Calculated properties

Q: What does r²SCAN give for a B2 MnNi(211) slab?
A: The E$_{surf}$ is 2.30 J/m².

Q: What does r²SCAN give for a ThSi2-type gadolinium disilicide(112) slab?
A: The E$_{surf}$ is 0.69 J/m².

Q: What does r²SCAN give for an AgCu$_{2}$SbSe$_{4}$(102) slab [I$\bar{4}$2m, #121]?
A: The E$_{surf}$ is 0.30 J/m².

Q: What does r²SCAN give for the (111) surface of Nb3Sb2Te5 [P42/mnm]?
A: The E$_{surf}$ is 0.86 J/m².

Task: estimate the r²SCAN result for the (130) surface of Ti4BN2 [Cmcm].
Answer: E$_{surf}$ 2.10 J/m²

Task: estimate the r²SCAN result for a Hf$_{2}$Rh$_{3}$In$_{2}$(11$\bar{2}$0) slab [R3m, #160].
Answer: E$_{surf}$ 1.67 J/m²

Q: What does r²SCAN give for a Ba$_{24}$Sr$_{11}$CaO$_{36}$(001) slab [Pmm2, #25]?
A: The E$_{surf}$ is 0.46 J/m².

Q: What does r²SCAN give for the (110) surface of LaAu [Cmcm]?
A: The E$_{surf}$ is 0.97 J/m².

Q: What does r²SCAN give for a Lu$_{4}$InN$_{3}$(10$\bar{1}$3) slab [P6$_{3}$/mmc, #194] (remark: perhaps lowered by a distortion)?
A: The E$_{surf}$ is 1.67 J/m².

Task: estimate the r²SCAN result for a BeCdSn$_{2}$P$_{4}$(101) slab [I$\bar{4}$, #82] (remark: may be polar).
Answer: E$_{surf}$ 0.90 J/m²

Q: What does r²SCAN give for a TiTaNb(111) slab [Fmm2, #42]?
A: The E$_{surf}$ is 2.41 J/m².

Q: What does r²SCAN give for the (001) surface of Co5Si [Pmmn]?
A: The E$_{surf}$ is 2.13 J/m².

Q: What does r2SCAN+rVV10 give for the (101) surface of CdZn4Se5 [I-4m2]?
A: The E$_{surf}$ is 0.61 J/m².

Task: estimate the r²SCAN result for a Fe$_{3}$GaSn$_{2}$(0001) slab [P6/mmm, #191].
Answer: E$_{surf}$ 1.19 J/m²

Q: What does r2SCAN+rVV10 give for an In$_{2}$TeS$_{2}$(101) slab [I4$_{1}$md, #109] (remark: may be polar)?
A: The E$_{surf}$ is 0.58 J/m².

Q: What does r²SCAN give for the (111) surface of Mg5Ag3 [I4/mcm]?
A: The E$_{surf}$ is 0.93 J/m².

Task: estimate the r²SCAN result for a LuFe$_{2}$Co(10$\bar{1}$4) slab [R$\bar{3}$m, #166].
Answer: E$_{surf}$ 2.10 J/m²

Task: estimate the r²SCAN result for a Sc$_{4}$NiIr$_{3}$(114) slab [I4/mmm, #139].
Answer: E$_{surf}$ 1.81 J/m²

Task: estimate the r²SCAN result for the (101) surface of SrAg4In8 [I4/mmm].
Answer: E$_{surf}$ 0.54 J/m²

Task: estimate the r2SCAN+D4 result for a β-zirconium nitride bromide(0001) slab.
Answer: E$_{surf}$ 0.10 J/m²

Task: estimate the r2SCAN+rVV10 result for an AgCu$_{16}$Mg$_{8}$Ge$_{7}$Te$_{32}$(001) slab [I$\bar{4}$2m, #121].
Answer: E$_{surf}$ 0.52 J/m²

Task: estimate the GGA-PBEsol result for the (112) surface of NbCoB2 [Pnma] (no spin).
Answer: E$_{surf}$ 3.36 J/m²

Task: estimate the r²SCAN result for a W$_{2}$NiB$_{2}$(112) slab [Immm, #71] (non-spin-polarized).
Answer: E$_{surf}$ 3.16 J/m²

Task: estimate the r2SCAN+rVV10 result for an octasulfur monoxide(301) slab [Pca2$_{1}$, #29].
Answer: E$_{surf}$ 0.17 J/m²

Task: estimate the r²SCAN result for a HfTa$_{4}$As$_{4}$(210) slab [I4/m, #87].
Answer: E$_{surf}$ 1.36 J/m²

Q: What does GGA-PBEsol give for an ordered Sn$_{0.25}$Ge$_{0.5}$Si$_{0.25}$(102) slab [I$\bar{4}$2d, #122]?
A: The E$_{surf}$ is 0.99 J/m².

Q: What does r2SCAN+rVV10 give for a half-Heusler TiPdSn(311) slab [F$\bar{4}$3m, #216] (remark: may be polar)?
A: The E$_{surf}$ is 1.90 J/m².

Task: estimate the r2SCAN+rVV10 result for a CuPt-ordered In$_{0.5}$Ga$_{0.5}$P(01$\bar{1}$8) slab.
Answer: E$_{surf}$ 0.89 J/m²

Q: What does r2SCAN+rVV10 give for the (0001) surface of Cr2ZrO8 [P-3m1] (no spin)?
A: The E$_{surf}$ is 0.21 J/m².

Task: estimate the r²SCAN result for a LiCa$_{2}$FeN$_{2}$(101) slab [P4$_{2}$/mnm, #136].
Answer: E$_{surf}$ 1.00 J/m²

Q: What does r²SCAN give for the (111) surface of Heusler ScNi2Sn [Fm-3m] (no spin)?
A: The E$_{surf}$ is 1.60 J/m².

Q: What does r2SCAN+rVV10 give for a HgCdTeSe(001) slab [I2$_{1}$2$_{1}$2$_{1}$, #24]?
A: The E$_{surf}$ is 0.23 J/m².